First-principles data

Crystal	Symmetry	Method	Result
HfTi₃Ru₂	P4/mmm, tetragonal	r2SCAN	average volume of hafnium atoms by Bader partitioning 21.9 Å3; average volume of titanium atoms by Bader partitioning 10.9 Å3; average volume of ruthenium atoms by Bader partitioning 20.8 Å3
LiAgC2	P-6m2	HSE06	computed E_gap 2.25 eV
ScHfRuGa	P4mm, tetragonal	r2SCAN	imaginary part of the interband dielectric function at 3 eV 19; imaginary part of the interband dielectric function at 5 eV 13
α-Eu₂GeS₄	-	r²SCAN shifted to the HSE06 gap	b-axis refractive index at 589 nm 2.68; principal refractive index at 589 nm (axis close to the bc-plane normal) 2.72; n (λ = 589 nm, E at 9° to c) 3.03
BaLa₂TeO₇	P2₁/c, monoclinic	r2SCAN	tellurium 5s occupation number per atom 0.7; VBM-referenced center of mass of the occupied Te 5s partial DOS -8.61 eV; tellurium 5p occupation number per atom 1.2; VBM-referenced center of mass of the occupied Te 5p partial DOS -4.77 eV; oxygen 2p occupation number per atom 4.9; VBM-referenced center of mass of the occupied O 2p partial DOS -1.69 eV
MgAgAl₂	Cmcm, orthorhombic	r2SCAN	principal EFG component Vzz at the Al site -0.67 ×10²¹ V/m²; Al-site field-gradient asymmetry parameter 0.22; magnitude of e²qQ/h at the Al site 2.36 MHz; highest zero-field quadrupole resonance frequency of the Al nuclei 0.702 MHz
holmium pentaphosphide	P2₁/m, monoclinic	r2SCAN	bulk elastic modulus 72 GPa
GdRu2Si2	I4/mmm	r2SCAN	principal EFG component Vzz at the Gd site -19.3 ×10²¹ V/m²; Gd-site field-gradient asymmetry parameter 0.00; magnitude of e²qQ/h at the Gd site 594 MHz; highest zero-field quadrupole resonance frequency of the Gd nuclei 297 MHz; principal EFG component Vzz at the Ru site 6.22 ×10²¹ V/m²; Ru-site field-gradient asymmetry parameter 0.00
K₂CuPu₃O₁₂	P-1, triclinic	r²SCAN+U	potassium 3p occupation number per atom 6.0; VBM-referenced center of mass of the occupied K 3p partial DOS -12.07 eV; copper 3d occupation number per atom 9.2; VBM-referenced center of mass of the occupied Cu 3d partial DOS -2.18 eV; plutonium 6d occupation number per atom 1.6; VBM-referenced center of mass of the occupied Pu 6d partial DOS -3.93 eV
FeReF₆	C2/m, monoclinic	r²SCAN+U	magnetic ordering (Curie) temperature 89 K; magnetic ordering temperature in the mean-field approximation 124 K; Curie–Weiss θ -123 K; width of the magnon spectrum 22 meV; spin-wave exchange stiffness D 302 meV Å²; Aex 1.1 pJ/m
Ba₄N₁₂Te	R-3, rhombohedral	HSE06	computed E_gap 0.00 eV
Y₄CuAt₅	C2/m, monoclinic	r²SCAN+rVV10	average volume of yttrium atoms by Bader partitioning 18.3 Å3; average volume of copper atoms by Bader partitioning 35.2 Å3; average volume of astatine atoms by Bader partitioning 48.5 Å3